First-principles data

Task: estimate the GGA-PBEsol result for tetragonal Sc-Pt-In compound Sc2Pt2In (space group P4_2/mnm, no. 136).
Answer: modulus of elasticity in shear 43 GPa and tensile modulus 115 GPa